compound	method	result
B substituting for Si in plane 4 (site 1, 4 Si neighbors) at the a-Ti0.50Si0.50/Si interface, sample 1	HSE06+SOC	segregation energy E_seg from the bulk -1.09 eV; n-SBH change 0.622 eV
Al_Ge at the a-Ti0.62(Si,Ge)0.38/Si0.5Ge0.5 contact (plane 4, site 4, 2 Ge + 2 Si neighbours, sample 2)	HSE06 (our DFT code, unrelaxed, k points: 2)	segregation energy E_seg from the bulk -0.39 eV; n-SBH change 0.720 eV
a Σ19(331) grain boundary in Co with F for its roomy atom	r2SCAN (our DFT code, mesh ang: 32, transmission mesh ang: 130)	RA product 1.543 fΩ m²
Se for Si in plane 2 (site 1, with 4 Si as neighbours) at a contact of amorphous Ti0.50Si0.50 on Si, sample 19	r2SCAN meta-GGA	excess volume introduced by the dopant 12.1 Å³; residual energy after dopant removal 0.00013 eV; magnitude of the residual volume change after removing the dopant 0.064 Å³
O/Ir(111) at +5% strain	the mean of r2SCAN and BEEF-vdW	O adsorption energy at 1/4 ML coverage -2.14 eV; differential adsorption energy of oxygen on going from 1/4 to 1/2 monolayer -1.46 eV; differential adsorption energy of oxygen on going from 1/2 to 1 monolayer -1.04 eV; work function change at 1/4 ML -0.05 eV; ν(O–surface) at 1/4 ML coverage 387 cm^-1; energy to exchange the top two layers with adsorbed oxygen 0.00 eV atom⁻¹
substitutional Se on Ge site 7 (3 Ti, 2 Ge and 1 Si neighbors) in plane 1 of the amorphous Ti0.50(Si,Ge)0.50/Si0.5Ge0.5 contact (wide sample 3)	HSE06+SOC	segregation energy E_seg from the bulk -1.97 eV; n-SBH change -0.08 eV
a Σ5(210) grain boundary in Rh with B in hole 1	LDA (VASP, on a learned potential's structure, mesh ang: 32)	segregation energy per point defect -1.39 eV; grain boundary energy per unit area 0.3 J/m²
B-doped a-Ti0.33(Si,Ge)0.67/Si0.5Ge0.5 junction (dopant in place of Ge at film site 1, adjacent to 1 Ti and 4 Ge, sample 2)	HSE06+SOC	segregation energy E_seg from the bulk -0.07 eV; n-SBH change 0.120 eV